Computed values

Q: What does HSE06@PBE give for monoclinic Ga6PAs5(010) (Cm) (6.1 Å thick film)?
A: The IP is 5.46 eV.

Q: What does DFT-PBE give for a film, in (110) orientation, of gallium antimonide (thickness ~11 Å, P replacing the outermost Sb atoms)?
A: The EA is 4.60 eV.